First-principles data

trigonal Pd9Au2Bi4 (space group P-3m1) by r2SCAN → width of hyperbolic range 0.00 eV, mean interband ε2 from 800 to 2500 nm 35
tetragonal Cs2SiCl5F (space group I4mm) by r2SCAN+rVV10 → electron mass (in the ab plane) 0.62 m_e, electron mass (along c) 0.78 m_e
orthorhombic Pd5Zn3 (space group Pbam) by r2SCAN → nearest neighbours (Pd–Zn) 2.51 Å
tetragonal AgCuInGaTe4 (space group I-4) by GW (G₀W₀@r2SCAN) → quasiparticle weight at valence top 0.73, quasiparticle weight at conduction bottom 0.76